Compound & Symmetry & Theory & Magnitude of C$_{Q}$(Ti) [MHz] & Highest-frequency Ti NQR line [MHz] \\
\hline
CsTi2Cl7 & P21/m & r2SCAN+U+rVV10 & 36.3 & 7.77 \\